| Crystal | Space group | Case | Method | Remark | Result |
|---|---|---|---|---|---|
| alpha-aluminium oxide | R-3c | Ta replacing Al, total magnetic moment 2 μB for q = 0 and 3 μB for q = -1 | HISS | - | ΔQ in the one-dimensional configuration coordinate diagram (0/-1) 1.06 amu^½ Å; largest atom displacement on changing charge state, 0/-1 0.08 Å |
| 4H-silicon carbide | - | C–C complex (Cᵢ–Cᵢ), total magnetic moment 0 μB for q = +2 and 1 μB for q = +1 | HSE06 | - | ΔQ in the one-dimensional configuration coordinate diagram (+2/+1) 0.79 amu^½ Å; largest atom displacement on changing charge state, +2/+1 0.10 Å |
| monoclinic hafnium dioxide | - | Li–Ti complex (Liᵢ–Ti_Hf), total magnetic moment 0 μB for q = +1 and 1 μB for q = 0 | r2SCAN | - | ΔQ in the one-dimensional configuration coordinate diagram (+1/0) 1.68 amu^½ Å; largest atom displacement on changing charge state, +1/0 0.11 Å |
| β-silicon nitride | P6₃/m | vacancy–C complex (v_N–C_N), N sites: CN = 3 to Si, d_avg = 1.73 Å, and CN = 3 to Si, d_avg = 1.74 Å, M = 0 μB (q = 0), 1 μB (q = -1) | DD-r2SCAN | - | ΔQ in the one-dimensional configuration coordinate diagram (0/-1) 4.33 amu^½ Å; largest atom displacement on changing charge state, 0/-1 0.63 Å |
| diamond cubic Si | Fd-3m | Ge on Si's site next to interstitial N, net spin 0 μB at charge +1 and 1 μB at charge 0 | DD-r2SCAN | - | ΔQ in the one-dimensional configuration coordinate diagram (+1/0) 2.15 amu^½ Å; largest atom displacement on changing charge state, +1/0 0.38 Å |
| zinc(II) oxide (ZnO) | - | vacancy–Cu complex (v_Zn–Cu_Zn), μ_tot(q = -1) = 2 μB, μ_tot(q = -2) = 1 μB, q = -1 in a metastable atomic configuration | r2SCAN | - | ΔQ in the one-dimensional configuration coordinate diagram (-1/-2) 1.76 amu^½ Å; largest atom displacement on changing charge state, -1/-2 0.15 Å |
| zinc-blende InP | F-43m | In on P's site, net spin 2 μB at charge +2 and 3 μB at charge +1 | DD-r2SCAN | the spin is unsure | ΔQ in the one-dimensional configuration coordinate diagram (+2/+1) 4.18 amu^½ Å; largest atom displacement on changing charge state, +2/+1 0.23 Å |
| gallium antimonide (GaSb) | - | vanadium replacing Ga, total magnetic moment 2 μB for q = 0 and 3 μB for q = -1 | DD-r2SCAN | - | ΔQ in the one-dimensional configuration coordinate diagram (0/-1) 3.54 amu^½ Å; largest atom displacement on changing charge state, 0/-1 0.20 Å |
| interstitial O near the interface of amorphous Al2O3 on amorphous InGa3Zn2O8 | - | 2.4 Å into the amorphous Al2O3 from interface 1, bonded to 3 Al + 1 O at charge 0, bonded to 4 Al at charge -2 | HSE06 | one site in one model; a metastable level; this method missed its lab check; includes rebonding | ΔQ = (Σ m_i ΔR_i²)^½ between charge states -1 and -2 10.9 amu^½ Å |
| monoclinic gallia | - | P replacing O, 3-coordinate O site, mean O–Ga bond length 1.91 Å, spin-only moments 0 μB (charge +1) and 1 μB (charge 0), charge +1 in a higher-lying local minimum | HISS | one charge is never the lowest (negative U) | ΔQ in the one-dimensional configuration coordinate diagram (+1/0) 6.19 amu^½ Å; largest atom displacement on changing charge state, +1/0 0.96 Å |
| zinc-blende GaAs | F-43m | Ta on Ga's site, net spin 1 μB at charge +1 and 2 μB at charge 0 | DD-r2SCAN | - | ΔQ in the one-dimensional configuration coordinate diagram (+1/0) 1.27 amu^½ Å; largest atom displacement on changing charge state, +1/0 0.04 Å |
| wurtzite GaN | P63mc | O on N's site next to interstitial H, net spin 0 μB at charge +2 and 1 μB at charge +1, in a metastable form at charge +2 | HISS | one charge is never the lowest (negative U); the pair isn't bound at some charges | ΔQ in the one-dimensional configuration coordinate diagram (+2/+1) 4.03 amu^½ Å; largest atom displacement on changing charge state, +2/+1 0.42 Å |
| IGZO (InGaZnO₄) | P2/m | O–O complex (Oᵢ–Oᵢ), ordered cation arrangement, net magnetization 1 μB (q = -1), 0 μB (q = -2) | DD-r2SCAN | one charge is never the lowest (negative U); the pair isn't bound at some charges | ΔQ in the one-dimensional configuration coordinate diagram (-1/-2) 2.98 amu^½ Å; largest atom displacement on changing charge state, -1/-2 0.21 Å |
| rutile germanium oxide | P4₂/mnm | Al replacing Ge, total magnetic moment 1 μB for q = 0 and 0 μB for q = -1 | HSE06 | - | ΔQ in the one-dimensional configuration coordinate diagram (0/-1) 2.08 amu^½ Å; largest atom displacement on changing charge state, 0/-1 0.17 Å |
| HfZrO4 | Pc | Y on Zr's site next to a vacancy of O, on the O site with 1 Hf + 2 Zr neighbours at a mean 2.11 Å, net spin 1 μB at charge 0 and 0 μB at charge -1, in a metastable form at charge -1 | HISS | the pair isn't bound at some charges | ΔQ in the one-dimensional configuration coordinate diagram (0/-1) 2.38 amu^½ Å; largest atom displacement on changing charge state, 0/-1 0.12 Å |
| rutile titania | - | Rh replacing Ti, total magnetic moment 3 μB for q = +2 and 2 μB for q = +1 | HSE06 | depends on the cell's size | ΔQ in the one-dimensional configuration coordinate diagram (+2/+1) 4.07 amu^½ Å; largest atom displacement on changing charge state, +2/+1 0.18 Å |